Formula; Symmetry; Case; Theory; Remark; Result; measured
Pb3C2Ge; I-4m2; -; GGA-PBE; -; "density ρ 8.372 g/cm^3; mean nearest-neighbour distance 2.435 Å; cell parameter a 3.938 Å; c lattice constant 18.37 Å; Pb-site bond distance averaged over the first neighbor shell 2.370 Å"; -
tungsten carbide; P63mc; (0001) in-plane biaxial strain of +1%; AM05; -; computed energy band gap 0.00 eV; unstrained WC (P-6m2): band gap 0 eV (a metal, no gap)
ordered InAs0.5Sb0.5; P-4m2; P = 1.5 GPa; SevenNet-l3i5 (machine-learned potential); -; V/N 31.9 Å^3/atom; -
LiY3Pd2Ag2; R-3m; -; SevenNet-0 (machine-learned potential); -; V/N 23.2 Å^3/atom; -
L1₂-ordered Pt3Ag; -; -; PET-MAD-S 1.6 (machine-learned potential); -; "aggregate compressional wave velocity V_P 3.752 km s⁻¹; speed of sound (shear waves, polycrystal) 1.589 km s⁻¹; elastic-constant Debye temperature T_D 213.7 K"; -
MgZnPI; P3m1; -; GGA-PBEsol; without LO-TO splitting; ω_max(Γ) 392 cm^-1; -
TaWO4; I41md; -; r²SCAN; -; density of states N(E) averaged over approximately E_F ± 0.4 eV 0.300 states/eV per atom; -
ScAlAs2; P4/mmm; -; WC; -; V/N 19.4 Å^3/atom; -